Calculated properties

## Si (Fd-3m, no. 227), ordered N-for-Si substitution (1 per 16 Si sites), neutral Si15N supercell, space group R3m, uniaxial tension along [111], all other stress components relaxed
HSE06 on r²SCAN geometries results
remark: the cell distorts with no load, and only one orientation of that was followed; on a coarse k-mesh that may miss the band edges
band gap at the r2SCAN peak stress (highest occupied to lowest unoccupied level, zero if the solute adds carriers): 0.00 eV